Calculated properties

Formula	Symmetry	Case	Method	Result
Al5 As4 P1	No. 82	-	HSE	calculated band-gap energy 2.13 eV
AgC4N3	Ima2	sheet, 1 layer	DFT-LDA	valence band maximum below the vacuum level 6.11 eV
N1 V8	No. 136	(100) surface plane, 12.9-Å-thick slab	r²SCAN	calculated band-gap energy 0.00 eV
Ba2 La1 Rh1	No. 129	(100) surface plane, 10.2-Å-thick slab	HSE	calculated band-gap energy 0.00 eV
C4 Nb1 Ta2 V1	No. 166	(112̄0) surface plane, 7.7-Å-thick slab	HSE	calculated band-gap energy 0.00 eV
Cl2 F12 Pb7	No. 174	neutral vacancy on the F sublattice (1-fold site), calculated in a cell of 42 atoms	r²SCAN	calculated max. energy gap near EF 2.899 eV; calculated E_LUMO − E_HOMO 0.710 eV
Na1 O6 Zr3	No. 8	-	SevenNet-0 (machine-learned potential)	atomic volume 13.4 Å3/atom
Cr3Si-type Nb₃Rh	-	-	GGA-PBEsol	K0 220 GPa